Computed values

clean Cu(100), ordered monolayer of the phosphonic acid C11H25O3P (R-PO(OH)2 → RPO3H* + ½ H2, R = undecyl)
functional: rev-vdW-DF2
remark: this kind of calculation missed its lab check; at one density or more, a proton has passed between the heads, so the equation gives their average form
packing density with the lowest energy per molecule among 3.94, 4.51 and 5.26: 4.51 molecules/nm²

α-Al2O3 (surface orientation (0001), no adsorbates), ordered monolayer of the amine C18H39N (R-NH2 → RNH2*, R = octadecyl)
functional: rev-vdW-DF2
remark: this kind of calculation missed its lab check
packing density with the lowest energy per molecule among 2.56, 3.41 and 5.11: 2.56 molecules/nm²

clean Cu2O(111), ordered monolayer of the sulfonic acid C10H5F17O3S (R-SO3H → RSO3* + H*, R = 1H,1H,2H,2H-perfluorodecyl, H* on a surface anion)
functional: BEEF-vdW on rev-vdW-DF2 geometries
remark: this kind of calculation missed its lab check; a non-stoichiometric surface may be more stable; at one density or more, includes a rearrangement of the surface
packing density with the lowest energy per molecule among 1.61, 2.15 and 3.23: 3.23 molecules/nm²

clean TiN(100), ordered monolayer of the phosphonic acid C8H19O3P (R-PO(OH)2 → RPO3H* + ½ H2, R = octyl)
functional: r²SCAN+rVV10 on rev-vdW-DF2 geometries
remark: this kind of calculation missed its lab check
packing density with the lowest energy per molecule among 3.2, 3.74 and 4.48: 4.48 molecules/nm²

bare monoclinic HfO2(001) substrate, ordered monolayer of the sulfonic acid C4H10O3S (R-SO3H → RSO3* + H*, R = butyl, H* on a surface anion)
functional: BEEF-vdW on rev-vdW-DF2 geometries
remark: this kind of calculation missed its lab check; at one density or more, includes a rearrangement of the surface
grafting density σ with the lower energy per molecule (tested at 2.53 and 3.79): 2.53 molecules/nm²